Computed values

[r2SCAN+U+rVV10] Co2O5Sb2 [P41212]: crystal density = 6.15 g/cm3, formation energy with respect to competing phases = 76 meV per atom
[r2SCAN+U+rVV10] CoF6Sb [P21]: crystal density = 4.50 g/cm3, formation energy with respect to competing phases = 32 meV per atom
[r2SCAN] Os9W [P63/mmc]: crystal density = 22.19 g/cm3, formation energy with respect to competing phases = -2 meV per atom, cohesive energy = 8.14 eV atom⁻¹, D(E_F) = 0.56 per eV per atom
[r2SCAN+U] Cd2FeMgO8Sn2 [Pmc21]: crystal density = 6.87 g/cm3, formation energy with respect to competing phases = 64 meV per atom
[r2SCAN+U] LaMnHfO5 [P21]: crystal density = 7.07 g/cm3, formation energy with respect to competing phases = 65 meV per atom
[r2SCAN+rVV10] YNbPd2Se5 [P1]: crystal density = 6.31 g/cm3, formation energy with respect to competing phases = 113 meV per atom, cohesive energy = 4.71 eV atom⁻¹, D(E_F) = 0.42 per eV per atom
[r2SCAN+rVV10] OSZn2 [P3]: crystal density = 4.82 g/cm3, formation energy with respect to competing phases = 46 meV per atom, cohesive energy = 3.60 eV atom⁻¹
[r2SCAN+rVV10] Be2S5ScSm [C2221]: crystal density = 3.44 g/cm3, formation energy with respect to competing phases = 172 meV per atom